First-principles data

| compound | symmetry | system | method | d_min(V–P), q = 0 [Å] | V off-site displacement, q = 0 [Å] | d_min(V–P), q = -1 [Å] | V off-site displacement, q = -1 [Å] |
|---|---|---|---|---|---|---|---|
| GaAl3P4 | P-43m | vanadium (V, which isn't a vacancy) on Al's site, an ordered alloy | DD-RSH-CAM | 2.41 | 0.01 | 2.45 | 0.12 |